Simulation summary

an O vacancy near the interface of amorphous HfO2 on amorphous InGa3Zn2O8, 5.0 Å into the amorphous InGa3Zn2O8 from interface 1, at a site bonded to 2 Ga + 1 Zn / HSE06 (remark: one site in one model; this method missed its lab check) / Fermi contact coupling of 69Ga at the atom carrying the most spin, charge state +1: 2762.3 MHz
NH3/m-HfO2(001) (clean surface), molecular adsorption, coverage 0.95 nm⁻² / RPBE-D3//r2SCAN+rVV10 (remark: the surface is metastable, as it has a lower form) / adsorption energy, defined as E(adsorbate/surface) − E(surface) − E(free adsorbate): -1.32 eV
H-covered (0001) surface of 4H-SiC, neutral N atom on C's site, 0.98 nm² supercell / r2SCAN+rVV10 (remark: this method missed its lab check) / ΔE_seg(L6→L2), negative for favourable segregation: -0.08 eV / segregation energy from layer 6 to layer 4, negative if favorable: 0.08 eV
H_i defect in amorphous In-Ga-Zn oxide, cation ratio In:Ga:Zn = 1:3:2, q = +1, H attached to an O that binds Ga at 1.97 Å, Zn at 2.00 Å and Zn at 2.08 Å, with the second-nearest O 1.62 Å from H / r²SCAN (remark: a learned potential made the glass; this method's wavenumbers just missed their lab check) / harmonic vibrational frequency of the O-H stretch: 2782 cm⁻¹ / O-H bond length: 1.013 Å / H Bader charge: 0.63 e
NH* → H* + N* on Si-terminated TiSi2(111) in the C54 structure / rev-vdW-DF2 / breaking N-H bond distance at the TS: 1.40 Å / magnitude of the TS imaginary frequency with the slab atoms held fixed: 1379 cm⁻¹ / q_ads(TS), net Bader charge: -1.89 e / ΔZPE‡ (forward): -0.20 eV
Al(CH3)2Cl adsorbed on Al/Ir-terminated IrAl(110) / rev-vdW-DF2 (remark: this method missed its lab check) / energy of adsorption (negative = exothermic): -1.93 eV / formation energy w.r.t. Al(s) + CH4(g) + HCl(g) + H2(g): -1.78 eV
H/Si(100)-(2×1) at 1 ML coverage (one H on each dimerized Si), band of the Si-H stretch of SiH bonded to three Si (4 modes per cell) at the reacting site before the step Si-H* + RuCp2 → Si-Ru(C5H5)* + CpH, 1.2 nm² surface cell / r2SCAN+rVV10 / ω_harm (lowest mode of the band): 2154 cm⁻¹ / highest harmonic normal-mode frequency within the band: 2160 cm⁻¹ / harmonic wavenumber for polarization perpendicular to the surface: 2160 cm⁻¹ / harmonic wavenumber for an electric field parallel to the surface: 2155 cm⁻¹
pristine Cu(111) against a methylated amorphous SiO2 model of SiOCH bearing 2.8 Si-CH3 and 1.4 OH groups per nm², initial uptake of RuO4 after the inhibitor pyrrole (100 Pa; a full layer wherever it stays), precursor supplied at 10 Pa / transition-state theory on rev-vdW-DF2//r2SCAN+rVV10 (no better than guessing on published processes) (remark: this method missed its lab check on sticking probabilities; first steps on ideal surfaces, not a film's selectivity; one patch of a glass that a learned potential made; the slab may have a lower form; this approach missed its lab check on selectivity; uptake on Cu(111) is rough; uptake on SiOCH may be too low) / decadic logarithm of the uptake rate ratio r(Cu(111))/r(SiOCH) at 150 °C: 13.8 / decadic logarithm of the uptake rate ratio r(Cu(111))/r(SiOCH) at 250 °C: 11.9 / decadic logarithm of the uptake rate ratio r(Cu(111))/r(SiOCH) at 350 °C: 10.6
one Re atom on free-standing pristine monolayer 1T-HfS2 / r2SCAN+rVV10 (remark: this method missed its lab check; may not be converged; a second code binds it more weakly) / Eb at the lowest-energy site, relative to the free atom (positive = bound): 3.84 eV / transition-state energy relative to the isolated atom, for passage through the sheet: -1.94 eV
alpha-quartz SiO2, Cu substituting for Si, charge -1, spin 1, about C2 symmetry, nucleus: Cu with 4 O at 1.81 to 1.82 Å, part of the defect and with the most spin / r2SCAN on HSE06 geometries / spin density integrated over the atom's Voronoi cell: 1.081 electrons
GeSi3 (space group P-4m2), Ti on Si's site, an ordered alloy, on the 2g site with 2 Si + 2 Ge neighbours at a mean 2.38 Å / r2SCAN with HSE06 band edges (remark: this method missed its lab check) / only stable charge state q: 0.00 e
bare Ru(0001) surface relative to amorphous SiO2 with 4.1 OH nm⁻², initial uptake of bis(tert-butylimido)bis(dimethylamido)molybdenum with no inhibitor, precursor supplied at 10 Pa / transition-state theory on r2SCAN+rVV10 (no better than guessing on published processes) (remark: this method missed its lab check on sticking probabilities; first steps on ideal surfaces, not a film's selectivity; one patch of a glass that a learned potential made; the slab has a lower form; this approach missed its lab check on selectivity; uptake on Ru(0001) may be too high; uptake on SiO2 may be too high) / decadic logarithm of the uptake rate ratio r(Ru(0001))/r(SiO2) at 150 °C: 0.0 / decadic logarithm of the uptake rate ratio r(Ru(0001))/r(SiO2) at 250 °C: 0.0 / decadic logarithm of the uptake rate ratio r(Ru(0001))/r(SiO2) at 350 °C: 0.0
2×1-reconstructed clean Si(001), reaction P (second layer) + Si (top layer) → P (top layer) + Si (second layer) (direct exchange between the top two layers; the two bonded atoms swap places directly, with no adatom or vacancy to help), 2.36 nm² supercell / rev-vdW-DF2//r2SCAN+rVV10 (remark: not checked against measurements; a bare dimer is flat rather than buckled in some state; a structure isn't fully relaxed; its electronic state is in doubt) / barrier for the reverse reaction: 1.69 eV
amorphous InGaZnO4, O atom (bonded to 2 In and 1 Zn at 1.91 to 2.10 Å), defect-free, quenched sample 1 / r²SCAN (remark: such values missed their lab check; a learned potential made the glass) / ¹⁷O C_Q: 5.50 MHz / electric field gradient asymmetry parameter: 0.47
atomic Si on the ferromagnetic Co(0001) surface, lowest-energy site at a coverage of 2.1 Si/nm² / BEEF-vdW on rescaled rev-vdW-DF2 geometries (remark: the same calculation in rev-vdW-DF2 missed its lab check on pure metals) / adsorption energy (Si taken from solid Si, negative if exothermic): -0.15 eV
HfO2/SiO2 on a Si(110) substrate, Si dangling bond (backed by three Si, a centre of the Pb family) near the interface, at a depth of 0.9 Å in Si, measured from interface 1 between its upper (110) face and SiO2 / r²SCAN (remark: one site in one model; the same calculation in HSE06 failed its lab check) / trap energy ET − EV for the +1/0 transition, referenced to the Si valence band: 0.08 eV